{"compound": "CH2 adsorbed on Ru(10-15)", "method": "rev-vdW-DF2", "smallest bond length between C of the adsorbate and Ru of the surface [Å]": 2.07, "smallest bond length between H of the adsorbate and Ru of the surface [Å]": 1.94, "maximum C-H bond length within the adsorbate [Å]": 1.18}